Calculated properties

compound & space group & system & method & remark & result \\
\hline
bulk crystalline ZnF2 & P42/mnm & etch reaction ZnF2(s) + Hdmae(g) → ZnF(dmae)(g) + HF(g) (dmae = 2-dimethylaminoethoxide) & RPBE//r²SCAN+rVV10 & only r2SCAN+rVV10 has a lab check's verdict & net reaction energy per atom removed 1.24 eV \\
β-Si3N4(10-10) with 4.5 NH2 and 4.5 NH per nm² & - & surface N atom (bonded to 2 H and Si, and to Al of the adsorbate; donating 2 H bonds to N; 0.1 Å above the adsorbate-free surface's top heavy atom) beside intact adsorbed AlMe2Cl, coverage 0.76 per nm² & r²SCAN on r²SCAN+rVV10 geometries & - & Q_Bader of N (ground state) -1.81 e; Bader charge on N in the core-hole state, including the charge of the hole -1.57 e \\
•N≡Ga2Al dangling bond with an added H, near the interface of Si3N4 on polar-face Al0.25Ga0.75N & - & 1.0 Å into the Al0.25Ga0.75N from its (000-1) nitrogen-face interface with Si3N4 (interface 2) & HISS & one site in one model; a nearby site is lower; a lower state of another sort isn't counted; a lower structure may be missing; a form with H as a separate proton is probably lower; not checked against measurements & hydrogen binding energy (positive when bound, relative to the free atom) for a charge-conserving reaction at q = 0 4.34 eV \\
In-Ga-Zn oxide (amorphous, 5:1:6 metal atomic ratio) & - & O atom (neighbours Zn at 1.96 Å (which has 5 O), In at 2.09 Å (5 O), In at 2.14 Å (5 O), In at 2.40 Å (6 O)), lower-energy rearrangement of defect-free quenched sample 7, with a broadening of 1 eV, photon energies calibrated to the peak measured for ZnO & r²SCAN with half a core hole & not checked against measurements; a learned potential made the glass & X-ray absorption cross-section σ at O K-edge peak 1 of 6 0.87 Mb; O K-edge XAS peak cross-section (peak 2 of 6) 0.77 Mb; σ_peak (O K-edge XAS, peak 3 of 6) 0.92 Mb; O K-edge absorption cross section at the 4th of 6 peaks 0.79 Mb; O K-edge absorption cross section at the 5th of 6 peaks 0.57 Mb; O K-edge absorption cross section at the 6th of 6 peaks 0.43 Mb \\
Si dangling bond (backed by three C) with added SH near the interface of nitrided SiO2 on the polar faces of 4H-SiC & - & interface 1, nitrided SiO2 against the Si face ((0001)) of 4H-SiC, 0.7 Å into the 4H-SiC & DFT-HSE06 & one site in one model; the site was built around H, so may be tight; a lower structure may be missing; its depth differs with its charge; not checked against measurements & passivation reaction energy (negative if exothermic) exchanging atoms with orthorhombic S8 and H2 molecules (Fermi level at mid-gap of 4H-SiC) -1.79 eV; passivation energy using H2S, liberating 1/2 H2, negative when exothermic, with EF at gap centre of 4H-SiC -1.37 eV \\
the reaction CH2C* → CHC* + H* on Al/Ru-terminated RuAl(110) & - & - & rev-vdW-DF2 & this method missed its lab check & activation energy (Ea) relative to the adsorbed reactant state 0.77 eV \\
gaseous MoF(OH) & - & name: fluoro(hydroxo)molybdenum & G0W0@ωB97X-D3(BJ)//ωB97X-D3(BJ) & not checked against measurements & electron binding energy of occupied level 7, numbered downward from the highest with degenerate levels taken together 13.9 eV; electron binding energy of occupied level 8, numbered downward from the highest with degenerate levels taken together 14.4 eV; electron binding energy of occupied level 9, numbered downward from the highest with degenerate levels taken together 14.8 eV; electron binding energy of occupied level 10, numbered downward from the highest with degenerate levels taken together 16.9 eV; electron binding energy of occupied level 11, numbered downward from the highest with degenerate levels taken together 30.4 eV; electron binding energy of occupied level 12, numbered downward from the highest with degenerate levels taken together 34.7 eV \\
a-SiO2 with a surface fluorine concentration of 4.1 at./nm² & - & etch step (*O)2SiF2 + CF3(g) → (*O)SiF2• + *OCF3 (CF3• breaking the Si-O back bond, from the O side), initial bonds (Å) of one Si at the site: F 1.56, F 1.58, O 1.60, O 1.61, bond broken: 1.61 Å, cell area: 1.45 nm² & r²SCAN+rVV10 & one patch of a glass that a learned potential made; one site of one small amorphous model; the surface is metastable, as it has a lower form; charges from the smooth valence density & total Bader charge of the gas-derived atoms at the transition state 0.34 e; total QTAIM charge of the gas-derived atoms with the reaction products adsorbed 0.57 e \\
molybdenum phosphide (MoP) & P-6m2, no. 187 & fluorine trapped by the phosphorus vacancy & RPBE on rescaled r²SCAN geometries & not checked against measurements & log10 of the vacancy-to-host-atom ratio at which half of the fluorine is trapped at 100 °C -40.1; log10 of the vacancy-to-host-atom ratio at which half of the fluorine is trapped at 400 °C -22.8; log10 of the vacancy-to-host-atom ratio at which half of the fluorine is trapped at 800 °C -14.8 \\
bilayer of ZrSSe (S-Zr-Se from the bottom) in AbC BcA stacking & - & stacking written from the bottom layer up, anion sites capitalized & r²SCAN+rVV10 & - & distance from the top atomic plane of the lower layer to the bottom atomic plane of the upper layer 3.191 angstrom; rigid-layer shear mode frequency 11.5 1/cm; layer-breathing mode (LBM) frequency for rigid layers 32.7 1/cm \\
chlorinated α-Al2O3(0001) with 5.1 terminal Cl/nm² and 5.1 bridging OH/nm² & - & reaction O-H* + Ta(NMe2)5 → O-Ta(NMe2)4* + HNMe2 (first ligand exchange), periodic surface cell, 1.37 nm² & HSE06-D3(BJ)//r²SCAN+rVV10 & r2SCAN+rVV10 missed its lab check on barriers; a higher saddle may lie on the way & reaction barrier starting from an intermediate, E_act 4.09 eV; ETS − E(separated reactants) 1.35 eV; reverse barrier from an intermediate 3.18 eV \\
elemental silver (Ag) & Fm-3m, no. 225 & freestanding (111) thin film (t = 0.71 nm), slab of 3 atomic layers, ordered O adlayer (6.9 atoms/nm²) on the top surface, 300 K, transport along [1-21] & PBEsol on rescaled r²SCAN geometries & not checked against measurements & width-normalized ballistic conductance 5.67 G₀/nm; specific ballistic conductance Gb/A 0.626 ×10¹⁵ S/m²; Sharvin conductance per unit area relative to the bulk value 0.707; electrical conductivity normalized to the bulk value for the same constant relaxation time 0.366; majority-spin fraction of the ballistic conductance 55 %; ballistic conductance ratio G/G_clean (same crystallographic direction) 0.674 \\
OOH adsorbed on Ir(111) precovered with 1.9 (Cp) per nm² & - & 1.61 nm² cell & rev-vdW-DF2 & an adsorbed state may be short-lived; the layer has a lower arrangement that the search missed & total net Bader charge summed over the adsorbate atoms -0.50 e; adsorption-induced work function change 0.23 eV; ω_max of the adsorbate (harmonic) 3187 1/cm \\
Pb-alloyed BaTiO3 perovskite with 1 Pb on the Ba sublattice per 8 formula units & - & R3m, relaxed at zero stress, pseudocubic axes a ≤ b ≤ c, monodomain, mechanically clamped response at 0 K & DFT-PBEsol & the same calculation in r2SCAN+rVV10 missed its lab check; the cell is polar, so this may be a frozen ferroelectric's response & smallest principal static dielectric constant εs,min 37.4; middle eigenvalue of the static dielectric tensor 90.5; largest principal static dielectric constant 90.5 \\
Ti-site Bi in amorphous TiN & - & mean value over the sites sampled & DFT-r2SCAN & not checked against measurements; a learned potential made the glass; only 2 sites gave a value; sites were chosen for an easy hop of the host's atom & vacancy exchange barrier with a neighboring Ti vacancy 0.33 eV \\
the gas-phase protolysis Nb((CH3)3CN)(N(CH3)2)3 + (CH3)3CNH2 → Nb((CH3)3CNH)((CH3)3CN)(N(CH3)2)2 + HN(CH3)2 & - & - & PW6B95-D3(BJ)//ωB97X-D3(BJ) & the same calculation in ωB97M-V missed its lab check on transition metals' reaction enthalpies & ΔH_rxn at 298 K -1.5 kJ mol⁻¹ \\
bilayer MoSSe in AbA/AbA stacking with the S planes facing (bottom layer Se-Mo-S, top layer S-Mo-Se, read upward) & - & anion sites in capitals, lowest plane first, at a biaxial strain of +4% & r²SCAN+rVV10 & not checked against measurements & relative stacking energy (AbA BcB set to zero) 85.15 meV per unit cell; distance from the top atomic plane of the lower layer to the bottom atomic plane of the upper layer 3.695 angstrom \\
In-Ga-Zn oxide (amorphous, 1:4:1 metal atomic ratio) & - & O vacancy holding one H (charge -1; with two electrons trapped on metals) & DFT-r2SCAN & not checked against measurements; a learned potential made the glass; without the cell's charged background, about 0.2 eV higher per unit of positive charge; with the core hole its sign may differ; some sites may ionize in a larger cell; some sites include a lasting rearrangement of the glass; most sites are probably less stable than at charge +1 & mean of 26 per-site averages of the initial-state O 1s XPS binding energy shift for oxygen within 4 Å of the defect, with respect to the same atoms in its absence -0.08 eV; initial-state O 1s core-level shift (CLS) in binding energy, averaged over O within a 4 Å radius of the defect versus the same atoms in the pristine host, lowest among 26 defect sites -0.22 eV; initial-state O 1s binding energy shift (averaged over O atoms within 4 Å of the defect, relative to the same atoms in the defect-free structure, maximum of 26 sites) 0.06 eV \\
clean Ru(0001) & - & reaction CoCp2 → Co(C5H5)* + C5H5* (dissociative adsorption), periodic surface cell, 1.01 nm² & r²SCAN+rVV10 & - & zero-point energy correction to the adsorption energy before reaction -0.10 eV; ZPE correction to the reaction energy, separated reactants → product -0.06 eV \\
MgZnO2 (Pmc21) with Zr on 12.5% of the Mg sites (2.6×10²¹ cm⁻³) & - & ordered alloy, periodic array of neutral dopants, at the undoped r2SCAN lattice, site symmetry m, no spin-orbit coupling & LAK on r²SCAN geometries & not checked against measurements; the host is distorted throughout the cell; another form is close in energy, and other methods may prefer it; one dopant per cell can't show mixed charge states & free carriers per dopant in the host bands 0.00 \\
zinc-blende ZnS & - & C_{i} & DD-RSH-CAM & a lower state may be missing; a charge may not be stable; this method missed its lab check & (+3/+4) level relative to the valence band maximum 0.23 eV; (+3/+4) level's depth below the conduction band minimum 3.87 eV; (+2/+3) level relative to the valence band maximum 0.95 eV; (+2/+3) level's depth below the conduction band minimum 3.15 eV; (+1/+2) level relative to the valence band maximum 1.06 eV; (+1/+2) level's depth below the conduction band minimum 3.04 eV \\
polar orthorhombic HfO2 (space group 29) with cation-site Y at 6.25% and compensating O vacancies on 1.56% of the O sublattice & - & biaxially strained (+2%) (001) film, single Hf30Y2O63 SQS, coherent polarization reversal, O-crossing path through Pbcm (cation planes traversed) & DFT-r2SCAN & the same calculation in r2SCAN+rVV10 missed its lab check; real films switch at far lower fields & homogeneous-switching coercive field from the path's steepest slope, forward 18.7 MV/cm; intrinsic coercive field from max. dE/dP along the path, backward switching 18.3 MV/cm \\
the reaction Cu(hfac)2* + H* → Cu(hfac)* + Hhfac* on Cu(111) & - & Hhfac: hexafluoroacetylacetone (enol), hfac: hexafluoroacetylacetonate & harmonic transition-state theory on r²SCAN+rVV10//rev-vdW-DF2 & the same calculation in rev-vdW-DF2 missed its lab check on barriers; a lower path, on which other bonds change too, may exist; only an estimate, as no saddle converged & common logarithm of the rate constant of the back reaction in s⁻¹ per site, at 300 °C and unit coverages 9.5 \\
surface reaction SiH3CH3* → SiH2CH3* + H* on silicon-terminated tetragonal MoSi2(112) precovered with 4.0 PF3/nm² & - & cell cross-section 1.24 nm^2 & r²SCAN+rVV10//rev-vdW-DF2 & the same calculation in rev-vdW-DF2 missed its lab check on clean surfaces' barriers; the surface itself rearranges; the layer rearranges into a lower form than its reference; the layer has a lower arrangement that the search missed; counts from the reactant's rearranged layer; the top may be too high, as its layer is in a higher form than the reactant's; the search may have missed a lower arrangement of the layer; only an estimate, as no saddle converged & activation energy (Ea) relative to the adsorbed reactant state 0.88 eV \\